crystal  space group  system  functional  remark  result
NbMnFe  Imma  -1% uniaxial strain along [100]  r²SCAN  -  average volume per atom 12.6 Å³/atom
CoGe  F-43m  -  HSE06  doubtful: it includes the strain energy of another functional's geometry  relative energy E_rel (reference: C2/m structure) 826.1 meV per atom
BaCo3Cu2  P6/mmm  -  HSEsol  -  bulk modulus K 80 GPa
ErAgS2  I4_1md  -  PBEsol  -  average volume per atom 20.4 Å³/atom
LaY4  R-3m  -  WC  -  N(E) within ~0.2 eV of EF 1.583 states/eV per atom
BaNiPdP4  I-4m2  -0.5% axial strain in the [100] direction  r²SCAN  -  average volume per atom 18.7 Å³/atom
AgCo4  I4/m  -  r²SCAN  doubtful: it includes the strain energy of another functional's geometry  heat of formation 0.27 eV/atom
Ru2CoPt4Cu  P4/mmm  -  HSE06  -  magnetization M 1.10 μ_B/atom
In6WO12  R-3  shear strain of +5.4% between the [1-100] and [0001] directions  PBEsol  -  harmonic mean of the directional hole effective masses 2.542 m_0; strain energy 8.559 meV per atom; τ_shear 4.122 GPa
MgGeAl2In2Te8  Cm  -  MACE-MPA-0 (machine-learned potential)  -  heat of formation -0.35 eV/atom
ordered Ba0.5Sr0.5ZrO3  P4/mmm  -  MS2  doubtful  harmonic mean of the directional hole effective masses 1.265 m_0
Ti3GeN2  P6_3/mmc  (11-20) plane strained biaxially by -1.5%  r²SCAN  -  average volume per atom 11.4 Å³/atom